DFT results

Q: What does optB88-vdW give for Y2C3N6 (C2/m, no. 12)?
A: The theoretical energy band gap is 2.37 eV.